First-principles data

Within ωB97X-D3(BJ), gaseous CH2BrI (name: bromoiodomethane) is found to have an angle subtended at C by H and I of 108 °.